First-principles data

Compound & Symmetry & Case & Functional & Theoretical E_gap [eV] \\
\hline
Rh2Sn(001) surface & #62 & thickness t = 4.0 Å & HSE06 & 0.0 \\